Within DFT (r2SCAN), ordered W<sub>0.75</sub>Mo<sub>0.25</sub>Si<sub>2</sub> (Cmmm, #65) (+0.5% (100) biaxial strain) is found to have a longest distance from W to its first shell of neighbours of 2.630 Å and a strain normal to the (100) plane of -0.165 %. Within DFT (PBEsol), WTaCN (Cm, #8) (+3% uniaxial strain parallel to [010]) is found to have a longest distance from W to its first shell of neighbours of 2.241 Å and a mean transverse strain of -0.658 %. MoW<sub>2</sub>Nb (Cmm2, #35) (-2% (010) biaxial strain) was studied in DFT (PBEsol), where its longest distance from W to its first shell of neighbours equals 3.211 Å and its strain normal to the (010) plane equals 1.785 %. W2Se3S (Cm) (+1.6% biaxial strain in the (001) plane) was studied in r2SCAN+D3(BJ), where its longest distance from W to its first shell of neighbours equals 2.545 Å and its strain normal to the (001) plane equals -0.894 %.